Computed values

When a random substitutional alloy of ScxTa1−xCoGe (x = 0.5) in Pnma, No. 62 is calculated with DFT (r2SCAN), the ΔE_f is -0.50 eV/atom.